DFT results

Within DFT-PBEsol, the band of the O-H stretch of hydrogen-bonded OH bonded to Si (the higher in wavenumber of 2 such; 2 modes per cell) at the reacting site after the step O-SiHCl2* + H2O → O-SiHCl(OH)* + HCl (earlier: SiHCl3 binds at O-H and loses Cl as HCl) on amorphous SiO2 with 4.1 OH per nm² (1.5 nm² cell) (remark: such values missed their lab check in r2SCAN+rVV10; one small patch, and a learned potential made the glass; the product may have lower forms) is found to have a harmonic vibrational frequency (intensity-weighted average) of 3170 1/cm.
The band of the antisymmetric B-H stretch of BH2 bonded to two Ge (one mode per cell) at the reacting site after the step B2H6(g) → BH3* + BH3(g) (at the two atoms of one dimer (bare Ge and bare Ge)) on otherwise H-covered Si(001)-2×1, with its top layer of Ge (2.4 nm² surface cell) was studied in r2SCAN+rVV10 (remark: the product may have lower forms), where its ω_harm equals 2629 1/cm, its fundamental frequency in the Morse oscillator model equals 2527 1/cm and its harmonic wavenumber with deuterium substituted for hydrogen equals 1970 1/cm.
A hafnium dopant on a silicon site paired with a magnesium dopant on a silicon site in beta-silicon nitride (charge -2, C1 but nearly Cs symmetry, local vibrational mode: the 2nd highest of 4, mostly of atoms other than the defect's Mg) was studied in RPBE at r2SCAN's lattice, where its harmonic vibrational wavenumber equals 1196 1/cm.